a free-standing (001) film of 6 cation layers cut from polar orthorhombic (Pca21) Hf0.5Zr0.5O2, polar axis c, Hf and Zr in alternate planes, with 4 H2O taken up on each face per 26 Å² cell, faces named by its polarization as cut
functional: LDA on r²SCAN+rVV10 geometries
remark: not checked against measurements
parent-crystal ΔE vs. bulk monoclinic (P21/c): 43.9 meV per cation

free-standing (111) slab of polar orthorhombic (Pca21) ZrO<sub>2</sub> with 8 cation layers, bulk P ∥ c, clean slab
functional: PBEsol on r²SCAN+rVV10 geometries
remark: not checked against measurements
parent-crystal ΔE vs. bulk monoclinic (P21/c): 52.3 meV per cation
vacuum level of the positively polarized surface relative to the negatively polarized surface: -2.31 eV

a free-standing (101) film of 5 cation layers cut from polar orthorhombic (Pmn21) HfO2, indexed on a 3.4 × 5.1 × 3.8 Å cell, bare, faces named by its polarization as cut
functional: r²SCAN on r²SCAN+rVV10 geometries
remark: not checked against measurements
parent-crystal ΔE vs. bulk monoclinic (P21/c): 125.0 meV per cation